delafossite AgRhO2 (R-3m), (0001) surface by r2SCAN meta-GGA → surface energy 1.25 J/m²
GeSi4C5 (P21) by HSE06 hybrid DFT → calculated least direct gap 3.39 eV, calculated band gap with spin-orbit coupling 3.22 eV
Cs2RbYH6 (Fm-3m) by HSE06 hybrid DFT → calculated least direct gap 3.80 eV, calculated band gap with spin-orbit coupling 3.79 eV
LiAgZn4Al2O8 (P21), (201) surface by r2SCAN meta-GGA → ionization potential 5.87 eV
Sr2AlSbO6 (Fm-3m) by r²SCAN+rVV10 → net magnetic moment 0.00 μB per atom
TiTaC (I41md) by a learned potential → height above the crystal of the lowest other structure that a search finds, as a learned potential, and not DFT, relaxes both -94 meV per atom
Dy2Co2Sn (Immm) by r2SCAN meta-GGA (remark: 4f moments left out) → largest atomic moment 1.36 μB, magnetisation 0.18 T, size of the spin polarisation at Fermi level 46 %, lead of parallel spins over the best other order 21 meV per magnetic atom
GaAlTe2(40-1) surface (Cm) by r²SCAN+rVV10 (remark: perhaps lowered by a distortion) → surface energy 0.34 J/m²
Sc7O6N2(1-12) surface (P-1) by r2SCAN meta-GGA → surface energy 1.26 J/m²
BaPaN2 (Fd-3m) by r²SCAN+rVV10 → net magnetic moment 0.00 μB per atom
Bi3O4Cl (I23) by r2SCAN meta-GGA → formation energy -1.30 eV per atom
Zr6Cu3P8 (R-3m) by r2SCAN meta-GGA → shear modulus 72 GPa, Young's modulus 181 GPa
Si2OSeS2 (P-4n2) by r2SCAN meta-GGA → net magnetic moment 0.00 μB per atom
Zr10ON10 (R3m) by r2SCAN meta-GGA → volume 12.1 Å³ per atom
GdAs31Te16Se32 (Cm) by r²SCAN+rVV10 (remark: the magnetic order is undecided) → net magnetic moment 0.09 μB per atom
HfTi3C3N(01-18) surface (R3m) by RPBE → adsorption energy of whole NH3 in RPBE -0.67 eV